Relaxed structures from a DFT study of the ligand transfer F* + Hacac → acac* + HF, which hands acac to a top Sn atom (originally bonded to 6 F) on SnF4(001)

They can include metastable forms and reference structures, such as a clean host or a free molecule. Learned potentials proposed many of the starting structures, and made any amorphous part.

A slab (C5F120H8O2Sn30), relaxed in r2SCAN+rVV10 with the first 40 atoms held:
165
Lattice="12.8433 0 0 0.0001 12.8432 0 0 0 30" pbc="T T F"
F 6.421 -0.001 6
F 2.568 1.284 6
F 11.558 2.568 6
F 7.705 3.852 6
F 3.853 5.136 6
F 0 6.421 6
F 8.99 7.705 6
F 5.137 8.99 6
F 1.284 10.274 6
F 10.274 11.558 6
Sn 6.421 -0.001 7.871
F 4.495 0.642 7.851
F 10.916 0.641 7.852
Sn 2.568 1.284 7.872
F 0.641 1.926 7.852
F 7.064 1.926 7.851
Sn 11.558 2.568 7.872
F 3.21 3.21 7.852
F 9.632 3.211 7.852
Sn 7.705 3.852 7.872
F 5.779 4.495 7.852
F 12.201 4.494 7.852
Sn 3.852 5.137 7.872
F 1.926 5.779 7.852
F 8.348 5.779 7.852
Sn -0.001 6.421 7.871
F 4.495 7.063 7.851
F 10.916 7.063 7.852
Sn 8.99 7.705 7.872
F 0.642 8.347 7.852
F 7.063 8.348 7.852
Sn 5.137 8.989 7.872
F 3.21 9.632 7.852
F 9.633 9.632 7.852
Sn 1.284 10.274 7.872
F 5.779 10.916 7.852
F 12.201 10.916 7.852
Sn 10.274 11.558 7.872
F 1.927 12.2 7.852
F 8.348 12.2 7.852
F 0 0.001 9.824
F 6.418 0 9.76
F 2.569 1.284 9.761
F 8.996 1.285 9.816
F 5.134 2.563 9.779
F 11.564 2.567 9.762
F 7.708 3.85 9.761
F 1.282 3.852 9.83
F 3.853 5.134 9.761
F 10.276 5.133 9.829
F 6.428 6.438 9.815
F 12.841 6.42 9.761
F 2.56 7.69 9.82
F 8.993 7.704 9.762
F 5.135 8.993 9.761
F 11.56 8.989 9.823
F 1.28 10.277 9.762
F 7.708 10.269 9.812
F 3.846 11.567 9.785
F 10.271 11.558 9.762
Sn 12.841 0 11.714
F 4.492 0.644 11.697
F 10.916 0.645 11.704
Sn 8.99 1.282 11.706
F 0.674 1.915 11.736
F 7.064 1.913 11.69
Sn 5.14 2.571 11.668
F 3.21 3.198 11.708
F 9.647 3.204 11.722
Sn 1.287 3.852 11.72
F 5.787 4.5 11.662
F 12.202 4.489 11.719
Sn 10.277 5.134 11.719
F 1.934 5.779 11.723
F 8.349 5.768 11.716
Sn 6.423 6.42 11.705
F 4.496 7.064 11.719
F 10.92 7.061 11.717
Sn 2.568 7.706 11.711
F 0.638 8.35 11.724
F 7.058 8.348 11.716
Sn 11.555 8.989 11.713
F 3.198 9.63 11.666
F 9.628 9.631 11.707
Sn 7.702 10.274 11.702
F 5.781 10.929 11.69
F 12.188 10.918 11.718
Sn 3.849 11.557 11.674
F 1.928 12.219 11.715
F 8.314 12.21 11.71
F 5.192 2.647 13.545
F 12.81 -0.001 13.601
F 8.993 1.267 13.594
F 1.292 3.858 13.606
F 10.288 5.137 13.609
F 6.427 6.396 13.594
F 2.574 7.731 13.6
F 11.53 8.993 13.602
F 7.696 10.276 13.59
F 3.834 11.48 13.553
F 11.629 2.547 13.712
F 7.755 3.793 13.698
F 3.868 5.121 13.709
F 0.015 6.417 13.692
F 8.976 7.682 13.671
F 5.13 9.02 13.682
F 1.252 10.315 13.697
F 10.171 11.584 13.667
F 6.249 0.055 13.772
F 2.786 1.233 13.834
F 10.883 0.637 15.624
Sn 11.705 2.525 15.598
F 9.754 3.241 15.634
Sn 7.78 3.772 15.584
F 5.834 4.439 15.605
F 12.288 4.485 15.646
Sn 3.889 5.111 15.597
F 8.369 5.73 15.622
Sn 0.029 6.443 15.579
F 4.5 7.077 15.592
F 10.915 7.06 15.595
Sn 8.97 7.675 15.558
F 7.021 8.259 15.606
F 0.619 8.392 15.587
Sn 5.116 9.024 15.569
F 9.537 9.637 15.59
F 3.185 9.69 15.63
Sn 1.216 10.354 15.585
F 12.069 10.888 15.607
Sn 10.131 11.586 15.551
Sn 6.146 0.097 15.657
Sn 2.824 1.222 15.723
F 7.372 1.788 15.72
F 0.779 1.898 15.678
F 2.964 3.319 15.717
F 1.983 5.881 15.65
F 6.036 10.833 15.699
F 8.186 12.226 15.726
F 1.642 12.314 15.678
F 4.886 1.737 15.845
F 4.131 12.391 15.869
F 8.979 7.702 17.437
F 10.16 11.556 17.44
F 11.62 2.5 17.476
F 7.747 3.792 17.471
F 3.981 5.175 17.473
F 12.835 6.469 17.456
F 5.119 8.984 17.46
F 1.225 10.274 17.463
F 2.742 1.198 17.606
O 6.003 0.022 17.654
H 8.728 0.256 18.022
H 4.462 12.085 18.116
H 7.833 1.632 18.658
O 4.153 11.391 18.738
C 6.77 12.662 18.697
C 8.036 0.567 18.807
C 5.076 11.126 19.611
C 6.308 11.789 19.67
H 8.517 0.405 19.767
H 4.893 9.097 20.018
C 4.718 10.042 20.546
H 6.946 11.587 20.517
H 3.657 10.083 20.786
H 5.329 10.059 21.444
